When P42/nmc ZrO2(100) on P63mc AlN(11-20) is calculated with r²SCAN+rVV10, the interfacial work of separation is 2.07 J m⁻², the shortest interatomic distance across the interface is 1.79 Å and the dipole potential step across the interface is -1.70 eV.
We ran r2SCAN on a LaPt<sub>5</sub> contact to ZnO (10-10) and found that its interface energy per unit area is 0.57 J m⁻².
When the Fm-3m Co<sub>2</sub>MnSi (110)/F-43m SiGe (110) interface is calculated with r²SCAN+rVV10 (remark: this method failed a lab check: work of separation), the interfacial work of separation is 3.31 J m⁻².
When the amorphous HfO<sub>2</sub>/largely disordered Al<sub>3</sub>Lu interface, with 4.5 O/nm² at the interface is calculated with r2SCAN (remark: a learned potential made the glass), the metal work function after separation from the dielectric is 3.769 eV.
We ran r²SCAN with HSE06 band edges on the amorphous HfO<sub>2</sub>/Nb<sub>3</sub>Mg interface (remark: a learned potential made the glass; doubtful) and found that its hole barrier height is 4.478 eV.
When the junction between KNb<sub>0.5</sub>Ta<sub>0.5</sub>O<sub>3</sub> and LaScO<sub>3</sub> (substrate: KNb<sub>0.75</sub>Sb<sub>0.25</sub>O<sub>3</sub>(001)) is calculated with a dielectric-dependent hybrid + spin-orbit coupling (remark: this method failed a lab check: barrier for electrons), the CBO (LaScO3 relative to KNb0.5Ta0.5O3) is 2.937 eV.
We ran dielectric-dependent PBE0 on amorphous Hf0.6Ti0.4O2 on 4H-SiC (remark: a learned potential made the glass) and found that its calculated band-gap energy of the gate insulator is 5.333 eV.
When amorphous Ga0.6Nb0.4O1.9 on Si is calculated with r2SCAN (remark: a learned potential made the glass; this method failed its lab check), the density of the insulating layer is 4.252 g/cm³ and the insulator's high-frequency relative permittivity ε<sub>∞</sub> is 3.508.
When the I-42d ZnSiAs<sub>2</sub> (100)/P-4m2 Si<sub>3</sub>Ge (110) [diamond structure (100)] interface, coincidence cell 2 is calculated with r²SCAN+rVV10, the shortest interatomic distance across the interface is 2.31 Å.
When GdSi2 on Si(001), with segregated Zr is calculated with r2SCAN, the interface energy per unit area is 0.44 J m⁻².
We ran r²SCAN with hybrid band edges on amorphous Ga<sub>0.8</sub>Nb<sub>0.2</sub>O<sub>1.7</sub>/1L MoS<sub>2</sub> (remark: a learned potential made the glass; this method failed its lab check) and found that its electron barrier height is 0.733 eV and its hole barrier height is 2.585 eV.
When the Ti (10-10)/1L Bi<sub>2</sub>Te<sub>3</sub> contact is calculated with r²SCAN+rVV10 (remark: the sheet didn't stay whole), the unrelaxed work of adhesion is 4.447 J m⁻², the sheet-to-surface distance is 1.559 Å, the contact work function is 3.957 eV and the sheet-induced vacuum level shift is 0.641 eV.
We ran r2SCAN on Na as an interstitial at the interface of Si0.5Ge0.5 on Ge(001) (0.78×10¹⁴ per cm²) (remark: the alloy is an ordered stand-in) and found that its segregation energy from bulk Ge is -0.06 eV and its segregation energy from bulk Si<sub>0.5</sub>Ge<sub>0.5</sub> is -0.05 eV.
We ran HSE06 on an interfacial C_Ge or C_Si defect in the Si<sub>0.5</sub>Ge<sub>0.5</sub>/Si(001) heterostructure (1.69 × 10¹⁴ atoms per square centimeter) (remark: the alloy is an ordered stand-in) and found that its segregation energy from bulk Si is -0.04 eV, its segregation energy from bulk Si<sub>0.5</sub>Ge<sub>0.5</sub> is -0.20 eV, its solute partitioning energy from silicon into Si<sub>0.5</sub>Ge<sub>0.5</sub> is 0.15 eV and its band offset shift (Si<sub>0.5</sub>Ge<sub>0.5</sub> − Si) is 0.00 eV.
We ran r²SCAN+rVV10 with HSE06 band edges on Pnma YCuS<sub>2</sub> (100) deposited on Pa-3 MgSe<sub>2</sub> (100) and found that its VBO (YCuS<sub>2</sub> relative to MgSe<sub>2</sub>) is -0.20 eV and its CBO (YCuS<sub>2</sub> relative to MgSe<sub>2</sub>) is -0.21 eV.
We ran r²SCAN+rVV10 with HSE06 band edges on Pm-3m BaSnO<sub>3</sub> (100) deposited on R-3m Ba<sub>3</sub>V<sub>2</sub>O<sub>8</sub> (0001) and found that its VBO (BaSnO<sub>3</sub> relative to Ba<sub>3</sub>V<sub>2</sub>O<sub>8</sub>) is 0.90 eV and its CBO (BaSnO<sub>3</sub> relative to Ba<sub>3</sub>V<sub>2</sub>O<sub>8</sub>) is -1.86 eV.
We ran r²SCAN with hybrid band edges on amorphous TiO<sub>2</sub>/InP (remark: a learned potential made the glass; this method failed its lab check) and found that its electron barrier height is 1.277 eV and its hole barrier height is 2.055 eV.
We ran r²SCAN+rVV10 with HSE06 band edges on F-43m BAs (110) deposited on I-42m Cu<sub>2</sub>CdSiTe<sub>4</sub> (110) and found that its VBO (BAs relative to Cu<sub>2</sub>CdSiTe<sub>4</sub>) is -0.22 eV and its CBO (BAs relative to Cu<sub>2</sub>CdSiTe<sub>4</sub>) is 0.40 eV.
We ran r²SCAN+rVV10 with HSE06 band edges on I4<sub>1</sub>/amd ZrSiO<sub>4</sub> (100) deposited on Fm-3m BaF<sub>2</sub> (110) and found that its VBO (ZrSiO<sub>4</sub> relative to BaF<sub>2</sub>) is 1.54 eV and its CBO (ZrSiO<sub>4</sub> relative to BaF<sub>2</sub>) is -0.80 eV.
When Pnma GdGaO<sub>3</sub> (100) deposited on F-43m ZnTe (110) is calculated with r²SCAN+rVV10 with HSE06 band edges (remark: 4f levels left out), the VBO (GdGaO<sub>3</sub> relative to ZnTe) is -3.10 eV and the CBO (GdGaO<sub>3</sub> relative to ZnTe) is 0.69 eV.
When LaScO3/PbSn0.5Ti0.5O3 on PbSn0.5Ti0.5O3(001) is calculated with a dielectric-dependent hybrid + spin-orbit coupling, the VBO (LaScO<sub>3</sub> relative to PbSn<sub>0.5</sub>Ti<sub>0.5</sub>O<sub>3</sub>) is -0.759 eV, the calculated energy gap of LaScO<sub>3</sub> is 6.192 eV and the calculated energy gap of PbSn<sub>0.5</sub>Ti<sub>0.5</sub>O<sub>3</sub> is 3.298 eV.
We ran r²SCAN+rVV10 on the Im-3m Ta (110)/P-4m2 AlGaAs<sub>2</sub> (100) [zincblende (110)] interface and found that its shortest interatomic distance across the interface is 2.48 Å and its dipole potential step across the interface is 0.67 eV.
When the junction between AgNbO<sub>3</sub> and KNbO<sub>3</sub> (substrate: KNbO<sub>3</sub>(001)) is calculated with a dielectric-dependent hybrid + spin-orbit coupling, the VBO (AgNbO<sub>3</sub> relative to KNbO<sub>3</sub>) is 0.666 eV, the calculated energy gap of AgNbO<sub>3</sub> is 2.237 eV and the calculated energy gap of KNbO<sub>3</sub> is 2.889 eV.
We ran r²SCAN+rVV10 with dielectric-dependent hybrid r²SCAN band edges on I-42d CuInS<sub>2</sub> (110) deposited on P-4m2 InGaP<sub>2</sub> (100) [zincblende (110)] (remark: not checked against measurements) and found that its VBO (CuInS<sub>2</sub> relative to InGaP<sub>2</sub>) is 0.05 eV and its CBO (CuInS<sub>2</sub> relative to InGaP<sub>2</sub>) is -0.69 eV.